DFT results

DFT (LDA) gives MoGaO4 (I41md) a net magnetization of 0.04 μB/atom. hybrid DFT (HSE06) predicts that ordered SrS0.25Se0.75 (P4/mmm) has a computed direct gap Eg,dir of 3.152 eV. PBEsol+SOC gives Fe6Co4NiPd (C2/m) a computed band gap Eg of 0.00 eV. hybrid DFT (HSE06) gives Mg2V3O8 (P63mc) a net magnetization of 0.23 μB/atom. DFT (r2SCAN) predicts that In2GaBP4 (Pmm2) has a highest zone-center phonon frequency of the computed cell of 608.9 cm-1. DFT (r2SCAN) predicts that W3Nb2MoRu3Ni3 (P-1) (remark: doubtful: the average over energy may be far from the value at the Fermi level itself, and can even change the other way) has a near-Fermi-level density of states (DOS, window half-width ≈ 0.4 eV) of 0.650 states/eV per atom. DFT (r2SCAN) predicts that CsEuS2 (P63/mmc) has a volume of 30.9 Å^3/atom. DFT (PBEsol) gives CeSnO4 (P4/mmm) (1/1 superlattice) (remark: doubtful) a direction-averaged hole mass mh (harmonic mean) of 1.377 m_0.